First-principles data

At the HSE06 ΔSCF on r2SCAN geometries level, a Ga atom (with a share of the trapped electrons; neighbours O at 1.81, 1.83 and 1.96 Å; nearest metal Ga at 2.60 Å; 1.56 Å from the defect) at an O vacancy (charge 0; the missing O was bonded to 2 Ga and 1 Zn; nearest metals Ga at 1.6 Å, Ga at 1.6 Å, Zn at 2.0 Å, Zn at 3.8 Å and In at 3.8 Å) in non-crystalline InGaZnO4 (remark: not checked against measurements; a learned potential made the glass) shows a Ga 2p core-level shift (CLS) from the mean Ga binding energy in the pristine film of -0.05 eV.